DFT results

| Crystal | Space group | Functional | Photon energy at which the direct absorption coefficient reaches 1 μm⁻¹ [eV] | Theoretical absorption onset energy minus bandgap [eV] | Photon energy at which the direct absorption coefficient reaches 10 μm⁻¹ [eV] | α_direct at λ = 589 nm [per μm] | Ideal solar conversion efficiency of a 0.5 micron thick PV cell without phonon-assisted absorption [%] |
|---|---|---|---|---|---|---|---|
| KAgInF₆ | C2, No. 5 | r²SCAN shifted to the HSE06 gap | 2.89 | 0.05 | 4.73 | 0.00 | 2.3 |
| NaCa₂InF₈ | Pmmm, No. 47 | r²SCAN shifted to the HSE06 gap | 7.14 | 0.97 | 7.95 | 0.00 | 0.0 |
| LiAgF₄ | C2/c, No. 15 | r²SCAN shifted to the HSE06 gap | 3.63 | 0.24 | 4.26 | 0.00 | 0.7 |
| CaSn₂O₅ | Cmcm, No. 63 | r²SCAN shifted to the HSE06 gap | 3.94 | 0.70 | 4.52 | 0.00 | 0.4 |
| C₁₁H₁₅Cl₂NO₂ | P2₁, No. 4 | r²SCAN+rVV10 shifted to the HSE06 gap | 5.18 | 0.00 | 5.34 | 0.00 | 0.0 |
| C₁₄H₁₄O₃P₂S | P1̄, No. 2 | r²SCAN+rVV10 shifted to the HSE06 gap | 4.39 | 0.05 | 5.23 | 0.00 | 0.0 |
| CuZnGe₂O₆ | C2/c, No. 15 | r²SCAN shifted to the HSE06 gap | 3.75 | 0.25 | 4.38 | 0.00 | 0.3 |
| sodium hexafluorostannate(IV) (Na₂SnF₆) | P4₂/mnm, No. 136 | r²SCAN shifted to the HSE06 gap | 8.03 | 0.36 | 8.43 | 0.00 | 0.0 |
| Y₃SeBr₄Cl₃ | P3m1, No. 156 | r²SCAN+rVV10 shifted to the HSE06 gap | 4.36 | 0.15 | 4.46 | 0.00 | 0.0 |
| cesium hexafluoroiodate(V) (CsIF₆) | R3̄, No. 148 | r²SCAN shifted to the HSE06 gap | 5.29 | 0.00 | 5.32 | 0.00 | 0.0 |
| HgGaCl4 | P-1 | r²SCAN+rVV10 shifted to the HSE06 gap | 4.02 | 0.15 | 4.04 | 0.00 | 0.0 |
| C17H13ClO6 | P-1 | r²SCAN+rVV10 shifted to the HSE06 gap | 4.97 | 0.04 | 5.38 | 0.00 | 0.0 |